First-principles data

[rev-vdW-DF2//r²SCAN+rVV10] bare Si(100), with buckled dimers (p(2×2)), etch step (*Si)2(*SiCl)SiCl → the surface without it + SiCl2(g) (SiCl2 leaving, with its neighbour's Cl; once the site has reacted with 1 Cl2), 1.18 nm² cell (remark: not checked against measurements; for the first to leave a perfect terrace; it's only for a move to another site): reaction energy with the products still adsorbed = 2.40 eV
[rev-vdW-DF2] Cr(CO)6 adsorbed on bare cubic TaN(100), distorted, coverage 0.65 per nm², intact (remark: the same calculation in r2SCAN+rVV10 missed its lab check; the thin slab distorts; the surface is metastable, as it has a lower form; at best metastable, as a reacted form is lower in r2SCAN+rVV10): binding energy to the surface (negative if bound) = -2.32 eV
[B2GP-PLYP-D3(BJ)//ωB97X-D3(BJ)] gas-phase dissociative electron attachment e⁻ + n-C6H14 → CH3CH2CHCH2CH2CH3 + H⁻, parent molecule: hexane (remark: not checked against measurements): thermochemical threshold at 0 K = 3.59 eV
[detailed balance with unit sticking on rev-vdW-DF2] adsorbed cyclic CH₂CH₂CH₂CH₂CH₂ on the Al₃Sc(111) surface exposing both Al and Sc (remark: this method missed its lab check on binding energies): log10 k_des(200 °C) in s⁻¹ = 11.7, log10 k_des(300 °C) in s⁻¹ = 12.4, log10 k_des(400 °C) in s⁻¹ = 12.9
[LAK on r²SCAN geometries] amorphous oxide with a metal composition of In:Ga:Zn = 1:3:6, In atom (neighbours O at 2.07, 2.13, 2.23, 2.25, 2.26 and 2.27 Å; nearest metal Ga at 3.06 Å; 4.51 Å from the defect) at an O vacancy (charge +1; the missing O was bonded to 1 Ga and 3 Zn; nearest metals Ga at 1.8 Å, Zn at 1.9 Å, Zn at 2.1 Å, Zn at 2.6 Å and Ga at 3.1 Å) (remark: a learned potential made the glass; this form is never the stable one in HSE06): s-projected atomic spin population (PAW sphere) = 0.003 electrons, p-orbital spin population in the atom's PAW sphere = 0.003 electrons, net spin of d character in the atom's projector augmented-wave sphere = 0.001 electrons
[r²SCAN+rVV10] 1L-HfSe₂ on polar 1L-CuInP₂Se₆, √3×√3 on 1×1 cells, rotated by 30°, the polar layer strained to fit, the polar layer's dipole away from HfSe2, which lies on its side without the Cu (remark: not checked against measurements): valence-band offset ΔE_v (HfSe₂ minus polar layer) = 0.199 eV, valence band edge E_v of HfSe₂ referenced to the vacuum level beneath the polar layer = -5.505 eV, conduction band edge difference (HfSe₂ minus polar layer) = -0.196 eV, HfSe₂ CB edge vs. vacuum below the polar layer = -4.574 eV
[RPBE + defect scattering theory] hexagonal TaSi₂ in P6₂22, No. 180, germanium-for-silicon substitution (remark: not checked against measurements): Tr(Δρ_0)/(3c) (c → 0) = 0.869 μΩ cm per at.%
[RPBE//rev-vdW-DF2] adsorbed SiOH on Mo(111) (remark: the same calculation in rev-vdW-DF2 missed its lab check): formation energy relative to H₂O(g), SiH₄(g) and H₂(g) = -2.09 eV
[r²SCAN+rVV10] a-Si₃N₄, reaction Si-N + H2S → Si-SH + H-N of one molecule with one Si-N bond, at one 1.82 Å bond picked for a low transition state, with the attacked Si bonded to 4 N, and the leaving N to 3 Si at angles of 90° and 134° to the bond (remark: barely checked against measurements; a learned potential made the glass; other bonds change too; probably about 0.2 eV too low, to judge by coupled cluster on molecules; the highest of 2 saddles): reaction barrier measured from the free molecule and the empty glass = 3.30 eV
[r²SCAN+rVV10] SiMe3(NMe2) adsorbed on amorphous Si2N2O with 1.7 NH2, 3.4 OH and 3.4 NH per nm², coverage 0.85 per nm², intact (remark: one small patch, and a learned potential made the glass; the surface is metastable, as it has a lower form): surface deformation energy = 0.15 eV, adsorbate deformation energy = 0.03 eV, adsorbate-slab interaction energy, excluding deformation energies = -0.98 eV, E_ads,nl (nonlocal dispersion part of the adsorption energy) = -0.41 eV
[r²SCAN+rVV10] HfF4(100), reaction HfCl3* + F* → Hf vacancy + HfFCl3(g) at a top Hf atom (originally bonded to 6 F), 1.52 nm² cell (remark: not checked against measurements; a state may be metastable): E_des(etch product) = 3.01 eV
[optB88-vdW//r²SCAN+rVV10] disordered RuO₂ on Ru(0001) with an OH density of 3.8 nm⁻² (ruthenium native-oxide model), reaction Ru(tmm)(CO)3 → Ru(tmm)(CO)2* + CO (Ru(tmm)(CO)3 = tricarbonyl(trimethylenemethane)ruthenium) at a full inhibitor layer of (dimethylamino)trimethylsilane (bound by SiMe3(NMe2) + H* → SiC3H9* + C2H7N; 2.5 per nm²), 1.57 nm² cell (remark: not checked against measurements; a surface atom is drawn up, over an unknown barrier; from a constrained structure, not a true saddle; its electronic state is in doubt; one patch of a glass that a learned potential made; the true top may be higher): E_TS − E(separated reactants) = 1.44 eV, E_TS − E_IS, with the adsorbed state as initial state (IS) = 2.11 eV, change in transition-state energy due to the inhibitor (inhibited − uninhibited, most favorable site on each) = 1.15 eV
[r2SCAN] amorphous InGaZnO4 (cooled at 3 K/ps), Zn atom (bonded to 4 O; 3.38 Å from the defect) at interstitial H (charge -1; as a hydroxyl; nearest metals Zn at 2.2 Å, In at 2.6 Å, Ga at 2.6 Å, In at 2.7 Å and In at 2.8 Å) (remark: such values missed their lab check; a learned potential made the glass; metals trap two of the electrons, and in HSE06 such forms are almost never as stable as charge +1; includes a lasting rearrangement of the glass): ⁶⁷Zn quadrupole coupling C_Q (eQV_zz/h) = -20.1 MHz, η_Q = 0.89
[HSE06 on r²SCAN+rVV10 geometries] free-standing (001) slab of polar orthorhombic (Pca21) ZrO₂ with 6 cation layers, polar axis c, with 1 H2O taken up on each face and 1 × (H⁺ taken off on the positive face and H⁺ added on the negative face) per 27 Å² cell (remark: not checked against measurements; rough, as the bare film leaves this phase): reaction energy per cell of the bare film taking up H₂O (negative when exothermic) = -2.586 eV
[r²SCAN+rVV10] α-cristobalite SiO2(101) with 4.9 single silanols per nm², gain peak (mostly the wag of CH2 bonded to C and Si) in the infrared difference spectrum (after less before, reacting groups only, field normal to the surface, 20 cm-1 line width) of the step O-H* + Si(nPr)Cl3 → O-Si(nPr)Cl2* + HCl, 1.6 nm² cell (remark: not checked against measurements; the product may have lower forms): IR intensity gained per cell (single-line equivalent at equal height) = 3.9 km/mol
[RPBE ΔSCF on r²SCAN+rVV10 geometries] adsorbate-free Ta(110), surface Ta atom (bonded to 10 Ta, and to O of the adsorbate; 0.1 Å above the adsorbate-free surface's top heavy atom; one of 2 alike) beside intact adsorbed MeOH, coverage 0.81 per nm² (remark: at best metastable, as a reacted form is lower): Fermi-referenced Ta 4f7/2 XPS binding energy calibrated to a single measured peak = 22.06 eV, Ta 4f7/2 binding energy shift relative to the substrate peak = 0.49 eV
[harmonic transition-state theory on RPBE//rev-vdW-DF2] elementary step SiH₂Cl* → SiHCl* + H* on the Ni-terminated (100) surface of δ-Ni₂Si (axes b < a < c): log10 k_fwd (s⁻¹) at 200 °C = 10.9, log10 k_fwd (s⁻¹) at 300 °C = 11.4, log10 k_fwd (s⁻¹) at 400 °C = 11.7, log10(k_rev/s⁻¹) at 300 °C, per site at unit coverages = 12.8
[r2SCAN] F dopant at the O site of amorphous Ga-Zn-O with cation ratio Ga:Zn = 2:1, at an O site originally bonded to Ga at 1.81 Å, Ga at 1.88 Å, Zn at 1.99 Å, Fermi level at the conduction band minimum, against ½F2 and ½O2 (remark: a learned potential made the glass; not checked against measurements; one site in one model): E^f (q = +1) = -0.09 eV, E^f (q = -1) = 0.45 eV
[r²SCAN+rVV10] Hf₀.₅Zr₀.₅O₂ (polar orthorhombic Pca2₁) doped with Y on 6.25% of the cation sublattice and charge-balanced by vacancies on 1.56% of O sites, (001) film at -1% biaxial strain, one quasi-random Hf15Zr15Y2O63 cell (remark: not checked against measurements): a-axis lattice constant = 5.210 Å, b-axis lattice constant = 5.004 Å, c-axis lattice parameter = 5.126 Å
[r²SCAN+rVV10] zinc- and niobium-codoped wurtzite GaN, with 16.7% and 8.33% of cation sites occupied, respectively, stress-free, one quasi-random Ga36Zn8Nb4N48 cell: crystallographic density = 6.060 g cm⁻³, effective polar optical phonon frequency in the plane normal to c = 522 cm^-1, ω_eff,∥ of the polar phonons (∥ c) = 497 cm^-1
[r²SCAN on r²SCAN+rVV10 geometries] adsorbate-free Rh(111), surface Rh atom (bonded to 9 Rh, and to 2 C of the adsorbate; 0.2 Å above the adsorbate-free surface's top heavy atom; one of 3 alike) beside intact adsorbed benzene, coverage 1.01 per nm²: Bader atomic charge q(Rh) in the electronic ground state = 0.06 e, Bader charge of Rh with the core hole (hole charge included) = -0.06 e
[transition-state theory on rev-vdW-DF2//r²SCAN+rVV10 (no better than guessing on published processes)] bare W(110) versus amorphous TiO2 with 4.1 OH per nm², initial uptake of tetrakis(dimethylamido)hafnium with no inhibitor, precursor at 10 Pa (remark: this method missed its lab check on sticking probabilities; first steps on ideal surfaces, not a film's selectivity; one patch of a glass that a learned potential made; this approach missed its lab check on selectivity; uptake on W(110) may be too high): log10(R_W(110)/R_TiO₂) for uptake at 150 °C = 0.0, log10(R_W(110)/R_TiO₂) for uptake at 250 °C = 0.0, log10(R_W(110)/R_TiO₂) for uptake at 350 °C = 0.0
[RPBE//rev-vdW-DF2] the reaction MoI3* → MoI2* + I* on Mo/Si-terminated tetragonal MoSi2(110) (remark: this method puts whole depositions too far uphill): reaction energy relative to isolated adsorbed species, without coadsorbate interactions = 0.21 eV
[r²SCAN+rVV10] layered Ruddlesden-Popper perovskite Sr₃Ti₂O₇, (001) film at -0.5% biaxial strain, space group I4/mmm (remark: not checked against measurements): effective coordination number (ECN) of titanium = 6, maximum atomic displacement of Ti relative to its ideal position = 0.04 Å, maximum atomic displacement of O relative to its ideal position = 0.05 Å